Simulation summary

compound & symmetry & system & method & volume [Å³ per atom] \\
\hline
Al4Se3S & P3m1 & - & r2SCAN+D3(BJ) & 24.0 \\
RuAs4 & P21/c & +2% biaxial strain in the (100) plane & PBE & 19.7 \\